Calculated properties

The reaction SiH2Cl* + H* → SiH2* + HCl(g) (elimination from an adsorbed fragment; the group's Cl leaves with the other site's H) at the two atoms of one dimer (Ge-SiH2Cl and Ge-H) on otherwise H-covered Ge(001)-2×1 (2.56 nm² cell) was studied in HSE06-D3(BJ)//r2SCAN+rVV10 (remark: not checked against measurements; a lower path may exist), where its activation barrier (from the start of the path) equals 2.65 eV.
Within ωB97M-V/SMD//B3LYP-D4, the silicon nitride wet-etch step in which H2O cleaves the Si-N bond of the model cluster SiF3-NHSiH3 in aqueous solution (in neat water with 4 additional explicit waters, associative route) (remark: this method missed its lab check; rough, as its top isn't a saddle; ωB97M-V's Si-N barriers are far below those from measured etch rates) is found to have a gas-phase electronic part of the Gibbs energy barrier at 25 °C of -35.8 kJ/mol, a continuum solvation part of the Gibbs energy barrier at 25 °C of 2.8 kJ/mol, a zero-point part of the Gibbs energy barrier at 25 °C of 7.3 kJ/mol, a thermal enthalpy part of the Gibbs energy barrier at 25 °C of 0.0 kJ/mol and an entropic (-TΔS) part of the Gibbs energy barrier at 25 °C of 48.9 kJ/mol.
Within RPBE//rev-vdW-DF2, Rh(acac)(CO)2 adsorbed on Rh(211) precovered with 11.2 H per nm² (1.78 nm² cell, acac: acetylacetonate) (remark: the same calculation in rev-vdW-DF2 missed its lab check on clean surfaces) is found to have an adsorption energy (negative if bound) of -0.34 eV.
A C atom (in C2H6InO; bonded to 3 H and O) of the adsorbed product of the step O-InMe2* + H2O2 → O-InMe(OMe)* + H2O (earlier: InMe3 binds at O-H and loses Me as CH4) on hydroxylated bixbyite In2O3(111), with 3.4 bridging OH per nm² (coverage 0.56 per nm²) was studied in r2SCAN ΔSCF on r2SCAN+rVV10 geometries (remark: its lab check passed, but had no case like this; the product may have lower forms), where its core-level C 1s binding energy (from the vacuum level of the adsorbate-free surface, calibrated to one measured line) equals 290.49 eV.
Within HSE06, Ti on Hf's site next to Zr on Hf's site in HfO2 in Pca21 (charge -2, spin 1, about C1 symmetry, nucleus: Ti with 7 O at 2.15 to 2.40 Å, part of the defect and with the most spin) (remark: transition-metal guests' couplings missed their lab check; much of the isotropic part may be the PAW potential's error; the electron may be partly the host's own; the orbital term is left out, and may be large) is found to have an isotropic ⁴⁷Ti hyperfine coupling a of 41.9 MHz.
Within RPBE on r2SCAN geometries, a Bi-for-Al substitution in AlMo3 in Pm-3n, No. 223 (remark: not checked against measurements) is found to have a solution energy (against bulk Bi and bulk Al) of 2.95 eV.
Within optB86b-vdW on r2SCAN geometries, Ag migration by the vacancy mechanism in Ni2Al3 in P-3m1 (on Ni's site, paired with a vacancy of Ni) (remark: not checked against measurements) is found to have a solute-vacancy binding energy (positive if they attract) of 0.12 eV.
Lomer edge dislocation with an Zr interstitial in Si (elemental silicon) in Fd-3m, No. 227 (Burgers vector 1/2⟨110⟩, line along ⟨110⟩, glide plane (001), core structure: 5/7 ring, one defect per 15.4 Å of line) was studied in HSE06 on r2SCAN geometries (remark: the same calculation in r2SCAN missed its lab check; may be much too strong, as the cell's other dislocations add to the shear; the crystal between the cell's cores is strongly sheared), where its binding energy to the dislocation (positive if they attract, Fermi level at mid-gap, charge 0 at the core and +1 in the bulk) equals 1.74 eV, its binding energy to the dislocation (positive if they attract, charge +1) equals 1.50 eV and its binding energy to the dislocation (positive if they attract, charge 0) equals 2.12 eV.
A Li-for-Ga substitution next to a Ti-for-Ga substitution in beta-gallium sesquioxide (charge +2, spin 3/2, on the Ga site with 4 O at a mean 1.84 Å and the Ga site with 6 O at a mean 2.00 Å, about Cs symmetry, nucleus: O with 3 Ga at 1.86 to 1.99 Å, 4.9 Å from the atom with the most spin, mean of 2 alike) was studied in r2SCAN on HSE06 geometries (remark: the ground state is unsure), where its quadrupole coupling eQVzz/h of ¹⁷O equals 2.47 MHz and its net spin on the atom (in its Voronoi cell) equals 0.175 electrons.
Within HSE06, an In vacancy near the Al2O3/cation-terminated In0.5Ga0.5As(001) interface (0.3 Å deep in In0.5Ga0.5As from its bottom cation-terminated (001) interface with Al2O3 (interface 2), site with 2 As and 3 O nearest neighbors) (remark: one site in one model; this method missed its lab check) is found to have an isotropic As-75 hyperfine coupling of the atom with the most spin (charge state +2) of 39.7 MHz.
Within harmonic transition-state theory on optB88-vdW//rev-vdW-DF2, the reaction Ir(CH2CHCH2)(CO)3* → Ir(CH2CCH2)(CO)3* + H* on Ir(211) precovered with 5.5 H per nm² (1.82 nm² cell) (remark: the same calculation in rev-vdW-DF2 missed its lab check on clean surfaces' barriers; may be too fast, as any rise to the separated fragments isn't counted) is found to have a log10 of the reaction probability per collision from the gas (300 °C, if the layer doesn't block it) of 0.0.
The etch step (*O)3SiF + H2O(g) → (*O)2SiF(OH) + *OH (H2O breaking the Si-O back bond) on low quartz SiO2(10-10) with 7.6 vicinal silanols per square nanometre (simulation cell of 1.31 nm²) was studied in HSE06-D3(BJ)//r2SCAN+rVV10 (remark: r2SCAN+rVV10 missed its lab check on barriers), where its activation barrier (from the adsorbed state) equals 1.67 eV, its transition-state energy (relative to the separated reactants) equals 0.90 eV and its reverse barrier equals 1.12 eV.
Interstitial Si (Si_i) diffusion in W (wolfram) in Pm-3n, No. 223 was studied in RPBE on r2SCAN geometries (remark: the same calculation in r2SCAN missed its lab check), where its energy of the highest saddle above the substitutional guest equals 4.99 eV.
Within HSE06 on r2SCAN geometries, an O atom (bonded to 3 In; 2.11 Å from the defect) at an O vacancy (charge +2; the missing O was bonded to 2 In and 1 Zn; nearest metals Zn at 1.7 Å, In at 2.5 Å, In at 2.6 Å, In at 3.4 Å and In at 3.5 Å) in amorphous In-Ga-Zn-O (In:Ga:Zn = 10:1:1) (remark: such values missed their lab check; a learned potential made the glass) is found to have a quadrupole coupling C_Q of ¹⁷O of -3.43 MHz.
Within RPBE//r2SCAN+rVV10, the etch step SF4(g) → F (on 1 Mg) + SF3 (on 2 Mg and 1 O), with the surface's Mg-O parted (SF4 breaking its S-F bond) on bare (100) surface of MgO (simulation cell of 1.41 nm²) (remark: not checked against measurements; the adsorbed state is a chemically bound adduct; the path starts from an adduct) is found to have an adsorption energy before reaction (negative if bound) of -0.37 eV.
Within PBE0-D3(BJ)//ωB97X-D3(BJ), gaseous Cu(MeCp)2⁺ (triplet, cation of: bis(methylcyclopentadienyl)copper) (remark: a ground state's spin is unsure) is found to have an electronic energy of the singlet relative to the triplet of 0.10 eV.
A metal with a share of the trapped electrons at interstitial H (charge -1; with two electrons trapped on metals) in amorphous In-Ga mixed oxide with a molar In-to-Ga ratio of 1:1 was studied in HSE06 ΔSCF on r2SCAN geometries (remark: not checked against measurements; a learned potential made the glass; some sites may ionize in a larger cell; most sites include a lasting rearrangement of the glass; most sites are probably less stable than at charge +1), where its scatter (1σ) of the core-level Ga 2p binding-energy shift (over 11 sites where that is Ga) equals 0.35 eV.
An Al-for-Si substitution next to a N-for-O substitution in zircon-type hafnium(IV) silicate (charge +1, spin 1/2, about C1 symmetry, nucleus: Hf with 7 O at 2.01 to 2.43 Å and 1 N at 2.15 Å, 2.15 Å from the atom with the most spin) was studied in HSE06 (remark: this charge is never the stable one), where its net spin on the atom (in its Voronoi cell) equals -0.007 electrons and its net d spin on the atom (in its PAW sphere) equals -0.009 electrons.
HCl-induced splitting of In(NH2)2(NH3)-NHIn(NH2)2(NH3) (InN model cluster) at its In–N bond under aqueous conditions (3 additional explicit water molecules, 1 M preassociated etchant, incoming ligand binds to the metal first) was studied in r2SCAN-D4/SMD//B3LYP-D4 (remark: this method missed its lab check; the metal has fewer neighbors than in many solids, so may react far more easily than its film; the metal may hold too few waters; ωB97M-V's barriers on metals are below measured ones; forms with a further bridge, which can be much lower, were left out), where its Gibbs energy barrier at 25 °C (largest rise from the reactants or any minimum reached first) equals 60.1 kJ/mol and its log10 of the Eyring rate per bond in s⁻¹ (25 °C, 1 mol/L of preassociated etchant) equals 2.3.
Within HSE06, the Ta interstitial in α-aluminum(III) oxide (charge +1, spin 1, about S6 symmetry, nucleus: O with 4 Al at 1.84 to 1.98 Å, 4.29 Å from the atom with the most spin, mean of 6 alike) is found to have an isotropic ¹⁷O hyperfine coupling a of -0.78 MHz, an axial ¹⁷O hyperfine coupling b (A∥ = a + 2b) of -0.22 MHz, a net spin on the atom (in its Voronoi cell) of 0.002 electrons and a net p spin on the atom (in its PAW sphere) of 0.001 electrons.
Within DD-RSH-CAM, a Cr-for-Pb substitution in galena (lead monosulfide) is found to have a distance from the Cr atom to its nearest neighbour, S (charge 0) of 2.59 Å and a displacement of the Cr atom from the lattice site (charge 0) of 0.00 Å.
the aqueous reaction CH3C(O)OOH + Ge(GeH3)3(OGeH3) → CH3COOH + Ge(GeH3)2(OGeH3)2 (undissociated molecules at 1 mol/L in pure water, no explicit solvent) was studied in PBE0-D3(BJ)/SMD//B3LYP-D4 (remark: checked against only a few measurements), where its Gibbs energy of reaction at 25 °C equals -348.7 kJ/mol.
antipolar orthorhombic (Pbca) HfO2 with Sc on 6.25% of the cation sites and compensating vacancies on 1.56% of the O sites (clamped to the polar phase's (111) plane at 0% biaxial strain, in its own lowest orientation, one quasi-random Hf30Sc2O63 cell) was studied in PBEsol (remark: not checked against measurements), where its energy relative to the polar Pca21 film equals -12.0 meV per formula unit.
Within RPBE//rev-vdW-DF2, SiH2I2 adsorbed on Si-terminated Mo3Si(110) precovered with 8.9 Si per nm² (1.35 nm² cell) (remark: the same calculation in rev-vdW-DF2 missed its lab check on clean surfaces; an adsorbed state may be short-lived; it may split as it lands; it binds differently on the clean surface) is found to have a change in adsorption energy from the clean surface (positive if weaker) of 1.17 eV.